Simulation summary

At the HSE06 hybrid DFT level, Zn2CdC3N6 (space group No. 12) (remark: doubtful: it includes the strain energy of another functional's geometry) shows an energy of mixing from CdCN2 and ZnCN2 in the R-3m structure of 9.451 meV/atom.